Simulation summary

Crystal, Space group, Theory, Calculated smallest direct gap [eV], Harmonic average of the effective mass of holes over crystal directions [m_0]
Ba2CN2I2, C2/m, HSE06, 4.797, 1.075